Computed values

monoclinic B4O12SrTi3 in C2 | r2SCAN+U and HSE06 | static dielectric constant: 14.1
CaIr2P2 in P3221 | r2SCAN | static dielectric constant: 44.8
tetragonal Cu2F2O4Sr3 in I4/mmm | r2SCAN and HSE06 | static dielectric constant: 23.0
triclinic Mo2O11PbSe2 in P-1 | r2SCAN and r2SCAN+rVV10 | static dielectric constant: 17.9
orthorhombic Li2O7P2Pd in Imma | r2SCAN | static dielectric constant: 4.9
trigonal LaO6RhTe in P-31c | r2SCAN | static dielectric constant: 13.7
tetragonal neodymium hydride oxide in P4/nmm | r2SCAN | static dielectric constant: 15.6
orthorhombic Ca3SeTe2 in Immm | r2SCAN and r2SCAN+rVV10 | static dielectric constant: 11.7
rhombohedral scandium rhodium sulfide Sc3RhS6 in R-3 | r2SCAN | static dielectric constant: 20.1
tetragonal Ca3Mn2O12Si3 in I41/a | r2SCAN+U and PBEsol+U | static dielectric constant: 10.3
BaMo2O3(PO4)(P2O7) in Cc | r2SCAN+U and HSE06 | static dielectric constant: 10.9
tetragonal nickel rhodium niobium oxide NiRhNbO6 in P42nm | r2SCAN+U and HSE06 | static dielectric constant: 81.7
triclinic barium bismuth iridium oxide Ba2BiIrO6 in P-1 | PBEsol+U | static dielectric constant: 51.6
monoclinic Mg3SSe2 in Cc | r2SCAN and r2SCAN+rVV10 | static dielectric constant: 6.5
triclinic silver titanium molybdenum oxide AgTiMoO6 in P1 | r2SCAN and HSE06 | static dielectric constant: 24.2
cubic strontium manganese oxide Sr6MnO8 in Fm-3m | r2SCAN+U and HSE06 | static dielectric constant: 14.3